Simulation summary

orthorhombic PtRuHf2 (Cmcm) | DFT (r2SCAN) | DOS(EF) 0.28 per eV per atom
Ca2AgZn3 (Fmmm) | DFT (r2SCAN) | DOS(EF) 0.45 per eV per atom